SrCaTiNbO6 in No. 216
functional: r2SCAN+U
CIE L*: 26
a* coordinate in CIELAB color space: -10
b* coordinate in CIELAB colour space: -15
C*: 18